DFT results

fluorine incorporated in place of oxygen in the amorphous InGaZnO4 network (O site with d(O–Ga) = 1.89 Å, d(O–Zn) = 2.07, 2.15 Å and d(O–In) = 2.13 Å in the defect-free cell, ε_F at CBM, μ = ½E(F2) and ½E(O2)) was studied in HSE (remark: a learned potential made the glass; not checked against measurements; one site in one model; includes a lasting rearrangement of the glass), where its E^f (q = -1) equals 0.21 eV. Within r2SCAN+rVV10//rev-vdW-DF2, EtCp adsorbed on Al/Ni-terminated NiAl(110) (remark: the same calculation in rev-vdW-DF2 missed its lab check) is found to have an E_f (vs. CH4(g), H2(g)) of 7.13 eV. Within RPBE//rev-vdW-DF2, CH3O adsorbed on Mo(110) with an Br precoverage of 5.3 nm⁻² (simulation cell of 1.12 nm² in the surface plane) (remark: the same calculation in rev-vdW-DF2 missed its lab check on clean surfaces; the layer rearranges into a higher form than its reference, and a lower one may exist) is found to have a reaction energy to form it from the gases CH4, H2O and H2 of 0.83 eV and a coverage-induced change in adsorption energy from the clean surface (positive if weaker) of 0.52 eV. Within r2SCAN+rVV10//rev-vdW-DF2, Ru(CO) adsorbed on Ru(0001) precovered with 7.9 CO per nm² (1.02 nm² cell) (remark: the same calculation in rev-vdW-DF2 missed its lab check on clean surfaces; an adsorbed state may be short-lived) is found to have a ΔE_f [Ru(s), CH4(g), H2O(g), H2(g) reference] of 3.23 eV and a coverage-induced change in adsorption energy from the clean surface (positive if weaker) of 0.79 eV. interstitial H near the interface of Si0.5Ge0.5 on Si(001) with the Si0.5Ge0.5 coherently strained (1.4 Å into the Si from interface 1, bonded to 2 Si at charge +1, bonded to 1 Si at charge -1, Fermi level at the VBM of Si0.5Ge0.5, against H2 molecules) was studied in HISS (remark: one site in one model; not checked against measurements), where its defect formation energy E_f for q = +1 equals 1.21 eV, its defect formation energy E_f for q = 0 equals 1.90 eV and its defect formation energy E_f for q = -1 equals 2.10 eV. Within optB88-vdW//rev-vdW-DF2, CCCHCHCC adsorbed on Si/Ti-terminated C54-TiSi2(131) (axes a < b < c) (remark: the same calculation in rev-vdW-DF2 missed its lab check) is found to have an E_f (vs. CH4(g), H2(g)) of 7.10 eV. AlH3Br(ads) on Al3Ti(110) with Al termination was studied in r2SCAN+rVV10//rev-vdW-DF2 (remark: the same calculation in rev-vdW-DF2 missed its lab check; some starts fell apart, so it may be short-lived), where its formation energy relative to Al(s), HBr(g) and H2(g) equals -2.37 eV. Within rev-vdW-DF2, SiFI2 on Ni-terminated delta-Ni2Si(100) (axes b < a < c) (remark: this method missed its lab check; some starts fell apart, so it may be short-lived) is found to have a formation energy relative to HF(g), SiH4(g), HI(g) and H2(g) of -5.09 eV. Within RPBE//rev-vdW-DF2, CH3C(O)CHCCHCH(ads) on Ir(111) (remark: the same calculation in rev-vdW-DF2 missed its lab check) is found to have a reaction energy to form it from the gases CH4, H2O and H2 of 7.48 eV. interstitial H near the interface of SiO2 on Si0.75Ge0.25(110) strained to Si (0.6 Å into the Si0.75Ge0.25 from interface 2, bonded to 2 Si at charge +1, bonded to 1 Si at charge -1, Fermi level at the VBM of Si0.75Ge0.25, against H2 molecules) was studied in HSE (remark: one site in one model; not checked against measurements), where its defect formation energy E_f for q = +1 equals 0.91 eV, its defect formation energy E_f for q = 0 equals 1.52 eV and its defect formation energy E_f for q = -1 equals 1.81 eV. Within RPBE//rev-vdW-DF2, Co(C2H5)Cl* on Al/Co-terminated CoAl(110) (remark: the same calculation in rev-vdW-DF2 missed its lab check; the program warned about an electronic state) is found to have a ΔE_f [Co(s), CH4(g), HCl(g), H2(g) reference] of 1.45 eV. H_i point defect near the interface of a-Al2O3 on a-InGaZnO4 (5.2 Å from interface 2 in a-Al2O3, bonded to 1 O for q = +1 and to 3 Al for q = -1, E_F at the VBM of a-InGaZnO4, relative to H2 molecules) was studied in HSE (remark: one site in one model; its depth differs with its charge; not checked against measurements), where its defect formation energy E_f for q = -1 equals 4.66 eV. adsorbed B atom on Ni(111) was studied in rev-vdW-DF2 (remark: this method missed its lab check), where its E_f (vs. BH3(g), H2(g)) equals -0.60 eV. Within optB88-vdW//rev-vdW-DF2, surface-bound SiClCH3 on (10-11)-oriented hexagonal MoSi2 with silicon termination (remark: the same calculation in rev-vdW-DF2 missed its lab check) is found to have a formation energy relative to CH4(g), SiH4(g), HCl(g) and H2(g) of -1.59 eV. Within DD-PBE0, interstitial O in amorphous In-Ga-Zn-O with an In:Ga:Zn atomic ratio of 2:3:1 (at a site where it rests at charge 0 as a peroxide ion, with O bonded to Ga at 1.95 Å, In at 2.11 Å, and O bonded to Ga at 2.09 Å, In at 2.17 Å, In at 2.27 Å, Fermi level at the conduction band minimum, against ½O2) (remark: a learned potential made the glass; not checked against measurements, and a related check on crystals missed; a single hole may be bound too weakly; one site in one model; a lower form of another sort isn't counted) is found to have an E^f (q = -1) of -0.04 eV. SiCl adsorbed on CO-precovered Rh(111) with 7.9 CO per nm² (simulation cell of 1.01 nm² in the surface plane) was studied in RPBE//rev-vdW-DF2 (remark: the same calculation in rev-vdW-DF2 missed its lab check on clean surfaces), where its reaction energy to form it from the gases SiH4, HCl and H2 equals -1.54 eV and its coverage-induced change in adsorption energy from the clean surface (positive if weaker) equals 0.76 eV. Within rev-vdW-DF2, CH2C(CH)CH2 on Si-terminated tetragonal WSi2(112) (remark: this method missed its lab check) is found to have an E_f (vs. CH4(g), H2(g)) of 3.30 eV. interstitial H at the interfaces of Si3N4 on both polar surfaces of Al0.25Ga0.75N (1.2 Å into the Al0.25Ga0.75N from interface 1, the metal face, (0001), of Al0.25Ga0.75N against Si3N4, bonded to 1 N at charge +1, bonded to 2 Al + 1 Ga at charge -1, Fermi level at the VBM of Al0.25Ga0.75N, against H2 molecules) was studied in r²SCAN (remark: one site in one model; its depth differs with its charge; not checked against measurements), where its defect formation energy E_f for q = -1 equals 4.43 eV. Within r²SCAN, an O vacancy near the interface of amorphous SiO2 on amorphous InGaZnO4 (model 2) (4.2 Å into the amorphous InGaZnO4 from interface 1, at a site bonded to 3 Ga, Fermi level at the VBM of amorphous InGaZnO4, against O2 molecules) (remark: one site in one model; includes a wider rearrangement of the stack; not converged with the cell's size; a lower structure may be missing; not checked against measurements) is found to have a defect formation energy E_f for q = +2 of 0.96 eV. Within HISS, oxygen vacancy (V_O) close to the interface between amorphous Al2O3 and amorphous InGa3Zn2O8 (1.2 Å from interface 2 in a-Al2O3, coordinated by 3 Al, E_F at the a-InGa3Zn2O8 VBM, chemical potential referenced to O2 molecules) (remark: one site in one model; not checked against measurements) is found to have a defect formation energy E_f for q = 0 of 6.84 eV. Within rev-vdW-DF2, CH2CCHC on the Si-terminated PtSi(011) surface (axes b < a < c) (remark: this method missed its lab check) is found to have an E_f (vs. CH4(g), H2(g)) of 5.64 eV. CH2C(O)CHNC(ads) on Cu(111) was studied in optB88-vdW//rev-vdW-DF2 (remark: the same calculation in rev-vdW-DF2 missed its lab check), where its formation energy relative to CH4(g), NH3(g), H2O(g) and H2(g) equals 7.05 eV. Within HSE06 (relaxed in HSE06), an interstitial N2 molecule in a-InGaZnO of composition In:Ga:Zn = 2:1:1 (site beside a cavity, molecular N2 when q = 0, no metal–N bond at either end, n-type limit with E_F at the CBM, vs. N2 gas) (remark: a learned potential made the glass; not checked against measurements; without dispersion; one site in one model) is found to have an E^f (q = 0) of 0.17 eV. Within r²SCAN, oxygen interstitial defect in a-In-Zn-O, In/Zn = 5/1 (at a site where it rests at charge 0 as a peroxide ion, with O bonded to Zn at 1.98 Å, Zn at 2.05 Å, In at 2.22 Å, and O bonded to Zn at 2.01 Å, In at 2.42 Å, In at 2.44 Å, Fermi level at the conduction band minimum, against ½O2) (remark: a learned potential made the glass; not checked against measurements, and a related check on crystals missed; one site in one model; includes a lasting rearrangement of the glass) is found to have an E^f (q = -2) of -0.25 eV.